Simulation summary

| crystal | symmetry | case | theory | remark | result |
|---|---|---|---|---|---|
| ZB gallium(III) arsenide | - | missing arsenic atom (V_As), charge 0, spin 1/2, about Cs symmetry, nucleus: As with 4 Ga at 2.45 to 2.46 Å, 6.28 Å from the atom with the most spin, mean of 2 alike | DD-PBE0 on HSE06 geometries | this charge is never the stable one; rough, as it's sensitive to the k-mesh | arsenic-75 quadrupolar coupling constant C_Q 8.16 MHz |
| cubic carbon | Fd-3m, no. 227 | arsenic–vacancy pair (As_C–V_C), charge +1, spin 1, about D3d symmetry, nucleus: As with 6 C at 2.02 Å, part of the defect, 2.02 Å from the atom with the most spin | DD-PBE0 on HSE06 geometries | - | arsenic-75 quadrupolar coupling constant C_Q 57.2 MHz; net spin within the atom's Voronoi cell -0.011 electrons |
| 4H-silicon carbide | - | arsenic substitutional on silicon complexed with a missing carbon atom (As_Si–V_C), 4H polytype, charge +2, spin 1/2, on the hexagonal site of C and the hexagonal site of Si, about C3v symmetry, nucleus: As with 3 C at 1.95 Å, part of the defect and with the most spin | r2SCAN on HSE06 geometries | - | arsenic-75 quadrupolar coupling constant C_Q -78.3 MHz; net spin within the atom's Voronoi cell 0.222 electrons |
| β-silicon nitride | - | arsenic substitutional on nitrogen (As_N), charge +1, spin 1/2, on the N site with 3 Si at a mean 1.73 Å, about C3h symmetry, nucleus: As with 3 Si at 2.18 Å, part of the defect and with the most spin | DD-PBE0 on HSE06 geometries | this charge is never the stable one | arsenic-75 quadrupolar coupling constant C_Q 186 MHz; net spin within the atom's Voronoi cell 0.611 electrons |
| α-quartz silicon dioxide | - | arsenic substitutional on silicon complexed with hydrogen in an interstitial position (As_Si–Hᵢ), charge -1, spin 1/2, about C1 symmetry, nucleus: As with 3 O at 1.87 to 1.98 Å, part of the defect and with the most spin | DD-PBE0 on HSE06 geometries | this charge is never the stable one | arsenic-75 quadrupolar coupling constant C_Q -283 MHz; net spin within the atom's Voronoi cell 0.690 electrons |
| wurtzite GaN | P63mc | As on N's site next to a vacancy of N, charge 0, spin 1/2, about Cs symmetry, nucleus: As with 4 Ga at 2.27 to 2.31 Å, part of the defect, 3.56 Å from the atom with the most spin | DD-PBE0 on HSE06 geometries | - | arsenic-75 quadrupolar coupling constant C_Q 47.4 MHz; net spin within the atom's Voronoi cell -0.004 electrons |
| wurtzite aluminum nitride | P6₃mc, no. 186 | arsenic substitutional on nitrogen (As_N), charge +1, spin 1/2, about C3v symmetry, nucleus: As with 4 Al at 2.27 to 2.47 Å, part of the defect and with the most spin | HSE06 hybrid DFT | - | arsenic-75 quadrupolar coupling constant C_Q 311 MHz; asymmetry of the EFG tensor 0.00; net spin within the atom's Voronoi cell 0.499 electrons; integrated s spin density inside the atomic PAW sphere 0.005 electrons; site-projected net spin of p character (PAW sphere) 0.300 electrons; d-orbital spin population in the atom's PAW sphere 0.001 electrons |
| diamond cubic Si | Fd-3m | As on Si's site next to a vacancy of Si, charge 0, spin 1/2, about Cs symmetry, nucleus: As with 3 Si at 2.40 to 2.41 Å, part of the defect, 3.75 Å from the atom with the most spin | DD-PBE0 on HSE06 geometries | - | arsenic-75 quadrupolar coupling constant C_Q -85.2 MHz; net spin within the atom's Voronoi cell 0.013 electrons |
| sapphire (aluminum oxide) | - | arsenic substitutional on oxygen (As_O), charge 0, spin 1/2, about C2 symmetry, nucleus: As with 4 Al at 2.15 to 2.28 Å, part of the defect and with the most spin | r2SCAN on HSE06 geometries | - | arsenic-75 quadrupolar coupling constant C_Q 347 MHz; net spin within the atom's Voronoi cell 0.590 electrons |
| zincite (zinc(II) oxide) | - | arsenic substitutional on oxygen (As_O), charge +1, spin 1, about C1 symmetry, nucleus: As with 4 Zn at 2.35 to 2.47 Å, part of the defect and with the most spin | PBEsol on HSE06 geometries | - | arsenic-75 quadrupolar coupling constant C_Q -238 MHz; net spin within the atom's Voronoi cell 0.925 electrons |